DFT results

[r²SCAN+rVV10] Co2ReTe4 [C2/m]: mean atomic volume = 23.0 Å3/atom
[RPBE] V11Ge8 [Pnma], (100) surface: ΔE_H (RPBE) = -0.74 eV, ΔE_S (RPBE) = -2.39 eV, DFT-RPBE ΔΔE_ads(H − S) = 1.65 eV
[r2SCAN meta-GGA] Pr2Cu5Al5 [Pmmm]: mean atomic volume = 16.9 Å3/atom
[HSE06 hybrid DFT] ScIn(BO3)2 [R-3]: calculated band gap = 5.98 eV